| compound | symmetry | system | functional | remark | result |
|---|---|---|---|---|---|
| Pt₃NiSi₄ | Pm, #6 | - | PET-OMat-S (machine-learned potential) | without LO-TO splitting | ω_max(Γ) 426 cm^-1 |
| Ba3Ti2SnO9 | Cmm2 | +2.4% uniaxial strain along [010] | rigid-ion Morse (force field) | doubtful | total energy per atom referenced to zero strain 5.499 meV per atom; uniaxial stress (tension positive) 5.454 GPa |